Computed values

Within PBEsol ΔSCF on r2SCAN+rVV10 geometries, an N atom (bonded to 2 C and Hf, and to Ti of the surface; one of 2 alike) of intact adsorbed Hf(NMe2)4 on hydroxylated anatase TiO2(001) surface (4.7 terminal OH/nm²) (surface concentration Γ = 0.78 nm⁻²) (remark: not checked against measurements; the real surface's full reconstruction is left out; at best metastable, as a reacted form is lower) is found to have a N 1s CLS vs. the N site with one Hf and 2 C as bonded neighbours in gas-phase TDMAHf of 0.32 eV. An In atom (bonded to 6 O; to 5 O without the defect; 3.92 Å from the defect) at an O vacancy holding two H (charge +2; as one H on metal and a hydroxyl; the missing O was bonded to 4 In; nearest metals In at 2.2 Å, In at 2.2 Å, In at 2.2 Å, In at 2.7 Å and In at 3.8 Å) in amorphous In-Ga-O with In:Ga = 3:1 was studied in LAK on r2SCAN geometries (remark: such values missed their lab check, which had only other elements; a learned potential made the glass; the sign means little, as η is near 1), where its ¹¹⁵In nuclear quadrupole coupling constant (C_Q) equals -297 MHz. Within optB88-vdW//rev-vdW-DF2, the reaction CH3CHCH2* → CH2CHCH2* + H* on Al/Co-terminated CoAl(110) precovered with 6.6 AlCl per nm² (0.91 nm² cell) (remark: the same calculation in rev-vdW-DF2 missed its lab check on clean surfaces' barriers; the layer rearranges into a higher form than its reference, and a lower one may exist) is found to have an activation barrier relative to the adsorbed reactant of 1.43 eV, a transition-state energy relative to the gas-phase reactant of 1.06 eV and a TS energy shift, covered minus clean surface, gas-referenced of 1.74 eV. Within harmonic transition-state theory on optB88-vdW//rev-vdW-DF2, the conversion of adsorbed BH3 to adsorbed BH2 plus adsorbed hydrogen on Rh(211) covered beforehand by 1.7 hfac per nm² (1.78 nm² cell, hfac: hexafluoroacetylacetonate) (remark: the same calculation in rev-vdW-DF2 missed its lab check on clean surfaces' barriers; the layer has a lower arrangement that the search missed; the search may have missed a lower arrangement of the layer; any barrier to entering the layer is left out) is found to have a log10(s_r) at 300 °C, with s_r the reactive sticking coefficient without blocking by the layer of 0.0. Within r2SCAN with a full core hole, an O atom (neighbours Ga at 1.83 Å (which has 4 O), Ga at 1.85 Å (4 O), Ga at 2.01 Å (5 O)) in amorphous form of Ga2O3 (defect-free, melt-quenched sample 8, broadened by 1 eV, energy scale aligned to the experimental peak of ZnO) (remark: not checked against measurements; a learned potential made the glass) is found to have a peak absorption cross section at the oxygen K edge (1st peak out of 3) of 1.47 Mb, a cross section at the 2nd of 3 maxima in the O K-edge NEXAFS of 0.96 Mb and an oxygen K-edge X-ray absorption cross section at peak 3 of 3 of 0.62 Mb. A Mg vacancy defect next to Ti replacing Mg in rock-salt MgO (charge +2, spin 1, about C2v symmetry, nucleus: O with 6 Mg at 2.07 to 2.13 Å, 2.96 Å from the atom with the most spin, mean of 2 alike) was studied in hybrid DFT (HSE06) (remark: HSE06, which gave the structure, may spread the hole too far), where its smallest-magnitude principal value of the ¹⁷O hyperfine tensor equals 1.50 MHz, its ¹⁷O A-tensor eigenvalue of intermediate magnitude equals 1.57 MHz, its principal component of A(¹⁷O) with the largest absolute value equals -4.91 MHz and its core correction A_1c to the ¹⁷O Fermi-contact hyperfine coupling equals 1.69 MHz. An O atom (bonded to 1 In and 3 Ga; 3.26 Å from the defect) at an O vacancy holding two H (charge +2; as one H on metal and a hydroxyl; the missing O was bonded to 2 Ga and 1 Zn; nearest metals Ga at 1.7 Å, Zn at 2.1 Å, Ga at 2.9 Å, Ga at 3.1 Å and Zn at 3.3 Å) in amorphous phase of In-Ga-Zn-O with 1:2:1 cation stoichiometry was studied in DFT (r2SCAN) (remark: not checked against measurements; a learned potential made the glass; includes a lasting rearrangement of the glass; without the cell's charged background, about 0.2 eV higher per unit of positive charge; with the core hole its sign may differ), where its initial-state O 1s core-level binding energy shift relative to the O average in the defect-free film equals 0.63 eV and its O 1s binding energy shift in the initial-state approximation, relative to the same atom without the defect equals 0.13 eV. A Si atom (bonded to 3 Si at 2.34 to 2.44 Å; 2.1 Å from the defect's centre; 4.9 Å into the Si0.75Ge0.25 from the interface) at a Ge vacancy (charge -2; 6.3 Å into the Si0.75Ge0.25 from the interface) in a stack of SiO2 on Si0.75Ge0.25(001) pseudomorphic to Si was studied in HSE06 ΔSCF (remark: atoms' shifts narrowly missed their lab check; one small model of the interface; the alloy is an ordered stand-in; the frozen core made Si's shifts 12% too large in test molecules; not converged with the cell's size), where its ΔBE(Si 2p) vs. the interior average of defect-free Si0.75Ge0.25 equals -1.14 eV.